A neutral Pt antisite on the Ge site (PtGe) (site 2 of 3) in Sr2Pt3InGe4 (P-4m2) (30-atom host supercell) was studied in DFT-PBEsol, where its density of states within about 0.4 eV of the Fermi level equals 0.424 states/eV per atom.
Within revTPSS, a neutral Al antisite on the Cr site (AlCr) in CrAl7 (Fm-3m) (aluminum-rich, 32 atoms/cell) (remark: doubtful: it includes the strain energy of another functional's geometry) is found to have a defect formation energy of -0.10 eV.
Within hybrid DFT (HSE06), V3GaO8 (P1) is found to have a calculated gap between filled and empty levels of 0.868 eV and a largest spin moment on one atom of 0.799 μB.
Within DFT-PBEsol, a vanadium atom occupying a Ni lattice site in ilmenite nickel titanium trioxide (1/8 substitution) (remark: doubtful: the moment doesn't fit the electron count, so bands are partly filled on this k-mesh) is found to have a net spin moment of the cell of 14.54 μB and a largest spin moment on one atom of 1.421 μB.
Within hybrid DFT (HSE06), an Ag atom occupying a Pd lattice site (AgPd) (next to 6 Cu and 8 Pd) in Pd7Cu4Ga (P-3m1) (1/21 substitution) is found to have a density of states within about 0.4 eV of the Fermi level of 0.267 states/eV per atom.
Within DFT (LDA), Rb2RhCo2S4 (Fmmm) is found to have a largest spin moment on one atom of 1.026 μB.
A Pb atom occupying a Mg lattice site (PbMg) (12-fold site) in dimagnesium silicide (Pnma) (1/16 substitution) was studied in DFT (LDA), where its density of states within about 0.4 eV of the Fermi level equals 0.243 states/eV per atom.
Within r2SCAN+D4+SOC, a neutral Te-on-Zn antisite in K2ZnTe2 (C2/c) (30-atom cell, from the pure elements) (remark: doubtful: it includes the strain energy of another functional's geometry) is found to have a defect formation energy of 2.23 eV.
Within hybrid DFT (HSE06), Ti2Ta3Si4 (P2_1/c) is found to have a density of states within about 0.4 eV of the Fermi level of 0.316 states/eV per atom.
Within rev-vdW-DF2, a sheet of Na2HfI6 (R-3) (3 layers) is found to have a cleavage energy of 0.18 J/m2.
Within DFT-PBEsol, Cd4AsSe2I (I-42m) is found to have a shear modulus (Hill average) of 12.78 GPa, a Young's modulus (Hill average) of 34.91 GPa, an elastic constant C11 of 52.27 GPa, an elastic constant C12 of 38.30 GPa and an elastic constant C13 of 38.19 GPa.
The (001) surface of KTaO3 (C2/c) (10.5 Å film) was studied in HISS (remark: doubtful: it includes the strain energy of another functional's geometry), where its surface energy equals 0.65 J/m2.
Within DFT (r2SCAN), a (001) slab of Ir2Rh (I4_1/amd) (slab thickness = 5.7 Å) is found to have a surface energy of 2.93 J/m2.
A neutral P antisite on the As site (PAs) (site 1 of 3) in Al4PAs3 (R3m) (32-atom cell, μi = μi(pure element)) was studied in DFT (r2SCAN), where its defect formation energy equals -0.21 eV.
Within DFT (r2SCAN), an In atom occupying a Cd lattice site (InCd) (site 4 of 4) in Cd4ZnS4Se (Imm2) (1/12 substitution) is found to have a lattice constant a of 4.120 Å, a lattice constant b of 4.124 Å, a lattice constant c of 29.50 Å, a mean distance from the doped site to its 4 nearest neighbours of 2.554 Å and a change in volume per atom of 1.233 %.
A Cu atom occupying a Zn lattice site (CuZn) in LaPt4Zn (Cmmm) (1/6 substitution) was studied in vdW-DF-cx, where its density of states within about 0.4 eV of the Fermi level equals 0.451 states/eV per atom.